{"formula": "CuPt-ordered In2SbAs", "sg": "R3m", "case": "(0001) surface, ending in In over As", "xc": "r²SCAN+rVV10", "WF [eV]": 3.30}
{"formula": "Ge3AsP2", "sg": "C2/m", "xc": "DFT-HSE06", "calculated bandgap in the monolayer limit [eV]": 2.41}
{"formula": "C-type Lu2O3", "case": "Zr(Lu), site 8a at 0 0 0", "xc": "r²SCAN with HSE06 band edges", "remark": "further charges may be stable", "emission bandwidth at 300 K for hole capture by a center of charge 0 [eV]": 0.64}
{"formula": "(Ta0.875V0.125)2O5", "sg": "C2/c", "case": "random solid solution", "xc": "DFT-HSE06", "calculated E_g^SOC [eV]": 3.54}